DFT results

SiOCH, modeled as methylated amorphous SiO₂ with 2.8 Si-CH₃ and 1.4 OH per nm², reaction O-H* + NiCp2 → O-Ni(C5H5)* + CpH (NiCp2 = bis(cyclopentadienyl)nickel), 1.45 nm² slab cell, gas phase at 10 Pa
functional: transition-state theory on rev-vdW-DF2//r2SCAN+rVV10
remark: not checked against measurements; its electronic state is in doubt; one patch of a glass that a learned potential made; the slab may have a lower form
E_a,des of the gaseous product at 250 °C (Arrhenius): 0.42 eV
250 °C desorption rate constant of the gaseous product, as log10(k/s⁻¹): 12.8